Calculations on Ga_Mg-Ga_Mg in periclase (magnesium monoxide) (charge +1, spin 1/2, about C2v symmetry, nucleus: Mg with 6 O at 2.05 to 2.13 Å, 4.32 Å from the atom with the most spin, mean of 2 alike) with DD-PBE0 on HSE06 geometries (remark: this charge is never the stable one; the isotropic part lacks core polarization) yield an isotropic ²⁵Mg hyperfine coupling a of -6.34 MHz and an axial ²⁵Mg hyperfine coupling b (A∥ = a + 2b) of -0.31 MHz.